Calculated properties

| Compound | Case | Theory | Shortest bond length from Ru to the ligand's ring N [Å] | Longest bond length from Ru to the ligand's ring N [Å] | Shortest Ru–O_w bond distance [Å] | Maximum Ru–O(water) bond length [Å] |
|---|---|---|---|---|---|---|
| [Ru(C2H3N3)2(H2O)4]²⁺(aq) | octahedral, singlet, ligand bound by 2 ring N, protonated at ring N ×2; ligand, in any protonation state: 1,2,4-triazole | B3LYP-D4/C-PCM with no outer waters | 2.018 | 2.036 | 2.138 | 2.181 |